DFT results

crystal	symmetry	functional	remark	ΔHf [eV per atom]
tetragonal Zr2Cd intermetallic	I4/mmm	r2SCAN+SOC	doubtful: it includes the strain energy of another functional's geometry	-0.14
tetragonal ordered Sr0.5Ca0.5SnN2	P4mm	PET-OMAD-S (machine-learned potential)	-	-0.38
tetragonal MgMnCo4Au2N2	I4/mmm	DFT (PBEsol)	-	-0.20
monoclinic Lu2Te3 (lutetium telluride)	P21/m	revTPSS	doubtful: it includes the strain energy of another functional's geometry	-1.45